DFT results

formula; symmetry; method; theoretical smallest direct gap [eV]
Al3B5P8; Pmm2, No. 25; DFT (LDA); 0.955